Simulation summary

PdNiCo₄Y₆ (I4/mmm, No. 139), +1.2% uniaxial strain along [100]
functional: PET-OMat-S (machine-learned potential)
V/N: 19.5 A^3/atom

CaBaSb (P4/nmm, No. 129)
functional: DFT-PBEsol
remark: without LO-TO splitting
top zone-centre optical mode: 204 1/cm

AgLi₃Sr₄As₄ (Imm2, No. 44)
functional: MS1
hole effective mass m_h* harmonically averaged over directions: 0.261 m_e

chalcopyrite CdSiAs₂, +2% biaxial strain in the (100) plane
functional: DFT-HSE06
remark: without LO-TO splitting
top zone-centre optical mode: 384 1/cm

VMgO₃ (Cmcm, No. 63), -3% uniaxial strain along [001], other dimensions held
functional: HISS
maximum spin magnetic moment on a single atom: 0.777 μ_B
elastic strain energy: 10.66 meV atom⁻¹
tension-positive uniaxial stress: -8.461 GPa

Zn₂Mg₂S₃Se (P3m1, No. 156)
functional: DFT-r2SCAN
mass per unit volume: 3.357 g/cm^3
⟨d_NN⟩: 2.390 angstrom
cell parameter a: 3.948 angstrom
unit-cell edge length c: 12.99 angstrom
⟨d_NN⟩ (Mg site, 4-fold coordination): 2.474 angstrom

Au₆Nb₂Ta (R3̄m, No. 166)
functional: PET-MAD-S 1.6 (machine-learned potential)
G_Hill: 56.05 GPa
Young's modulus (Voigt–Reuss–Hill average): 151.7 GPa
largest normal-mode wavenumber at the simulation cell's Brillouin-zone center: 182.9 1/cm
alloy formation enthalpy from the P6/mmm parent compounds NbAu₂ and TaAu₂: 0.553 meV atom⁻¹
Poisson's ratio (Voigt–Reuss–Hill average): 0.353
isotropic aggregate V_P: 3.853 km/s

Ta₂Ba₃O₈ (R3̄m, No. 166)
functional: DFT-r2SCAN
cell parameter a: 6.074 angstrom
unit-cell edge length c: 21.34 angstrom
mass per unit volume: 6.590 g/cm^3
⟨d_NN⟩: 2.031 angstrom
average nearest-neighbor distance around Ba (CN = 4): 2.721 angstrom

Y3O4I (P4/mmm)
functional: DFT (LDA)
CBM effective mass: 0.97 m_e

V₂GeSn (Pmm2, No. 25)
functional: rev-vdW-DF2
electronic density of states near the Fermi level (within about 0.2 eV): 0.765 states/eV per atom

NiYSi (P4/nmm, No. 129)
functional: DFT-r2SCAN
cell parameter a: 4.068 angstrom
unit-cell edge length c: 6.413 angstrom
mass per unit volume: 5.498 g/cm^3
⟨d_NN⟩: 2.535 angstrom

HfO₂ (Pa3̄, No. 205)
functional: DFT-r2SCAN
E_form: -3.65 eV atom⁻¹
experiment: HfO2 (monoclinic, P21/c): formation enthalpy -1144.7 kJ/mol (298 K)

Zr₂La₂O₇ (C2/m, No. 12)
functional: DFT-r2SCAN
lowest q = 0 optical phonon frequency ν_opt (minus sign if imaginary): 84.44 1/cm
κ_l,avg (300 K): 4.981 W/mK
orientation-averaged phonon thermal conductivity at 300 K for isotopically pure material: 4.988 W/mK
experiment: Zr2La2O7 (pyrochlore, Fd-3m): thermal conductivity 1.56 W/(m K)

Zn₂ZrTi (Fm3̄m, No. 225)
functional: SOGGA
E_form: -0.24 eV atom⁻¹

InHgAsSe (Cm, No. 8)
functional: DFT-HSE06
V/N: 28.9 A^3/atom

BaTeSe₂ (P4mm, No. 99), -1% biaxial strain in the (001) plane
functional: HSE03
mean Fermi speed: 4.397 10⁵ m/s

AuCd-type PtNb, -1.6% uniaxial strain along [001]
functional: SevenNet-0 (machine-learned potential)
remark: without LO-TO splitting
top zone-centre optical mode: 192 1/cm

PbCa₂Sb₂ (Immm, No. 71)
functional: DFT-r2SCAN
mass per unit volume: 5.811 g/cm^3
⟨d_NN⟩: 3.156 angstrom
cell parameter a: 4.525 angstrom
b lattice parameter: 7.433 angstrom
unit-cell edge length c: 9.020 angstrom
⟨d_NN⟩ (Pb site, 8-fold coordination): 3.299 angstrom

IrKSe₂ (P3̄m1, No. 164)
functional: DFT-HSE06
theoretical E_gap: 2.01 eV

Sn2GeSTe2 (P3m1)
functional: DFT-PBEsol
E_form: -0.26 eV atom⁻¹

r-BN, +2% biaxial strain in the (0001) plane
functional: r2SCAN+rVV10
cell parameter a: 2.552 angstrom
unit-cell edge length c: 9.688 angstrom
mass per unit volume: 2.262 g/cm^3
⟨d_NN⟩: 1.473 angstrom
min. B–1NN distance: 1.473 angstrom
longest B–X distance (X = first-shell neighbor): 1.473 angstrom
experiment: unstrained BN (r-BN, R3m): a = 2.504, c = 10.01 Å; unstrained BN (rhombohedral, R3m): density 2.25 g/cm³

NiAs-type AlP (P63/mmc), at 2 GPa
functional: DFT-HSE06
electronic density of states near the Fermi level (within about 0.2 eV): 0.099 states/eV per atom

GaTi₂HfB (P4/mmm, No. 123)
functional: DFT-PBEsol
lowest q = 0 optical phonon frequency ν_opt (minus sign if imaginary): 106.7 1/cm

In₂Cu₆N (Fm3̄m, No. 225)
functional: PET-OMat-S (machine-learned potential)
isotropic aggregate V_P: 4.119 km/s
transverse acoustic velocity v_T in polycrystalline form: 1.726 km/s
Θ_D (elastic): 243.7 K

W4VRu (P4/mmm)
functional: DFT-PBEsol
elastic stiffness c33: 430.4 GPa
elastic stiffness c44: 107.6 GPa
intraband plasma frequency ω_p (isotropic average): 4.070 eV
ħω_p,ab: 4.371 eV
unscreened plasma frequency along c: 3.388 eV
ρ_0λ averaged over transport directions: 10.38 10⁻¹⁶ Ω m²

Al₅GaPAs₅ (P3m1, No. 156), +2.4% biaxial strain in the (0001) plane
functional: DFT-PBEsol
remark: doubtful
⟨ε_∞⟩: 10.13
directionally averaged long-wavelength refractive index: 3.183

AlInZnSe₄ (I4̄, No. 82)
functional: DFT-HSE06
theoretical E_gap: 2.43 eV

K₄RbCsTe₂H₂ (I4/mmm, No. 139), -1.5% uniaxial strain along [110]
functional: AM05
theoretical lowest direct band-gap energy E_dir: 2.339 eV

AlInTi₂ (P4/mmm, No. 123)
functional: WC
electronic density of states near the Fermi level (within about 0.2 eV): 0.848 states/eV per atom
mean Fermi speed: 3.068 10⁵ m/s

La₆Sb₃Se₂S (C2/m, No. 12)
functional: DFT-r2SCAN
remark: without LO-TO splitting
top zone-centre optical mode: 194 1/cm

Sn₂Ni (I4/mcm, No. 140)
functional: DFT-PBEsol
electronic density of states near the Fermi level (within about 0.2 eV): 0.473 states/eV per atom
intraband plasma frequency ω_p (isotropic average): 5.657 eV
ħω_p,ab: 5.710 eV
unscreened plasma frequency along c: 5.548 eV
ρ_0λ averaged over transport directions: 11.81 10⁻¹⁶ Ω m²
resistivity–mean free path product in the basal plane: 11.95 10⁻¹⁶ Ω m²

CuZnBa₂ (P4/mmm, No. 123)
functional: DFT-r2SCAN
basal-plane ρ_e-ph at 300 K: 62.02 μΩ·cm
ρ_ph(300 K) along c: 58.76 μΩ·cm
e-ph coupling constant: 1.149
electron mean free path at 300 K: 2.176 nm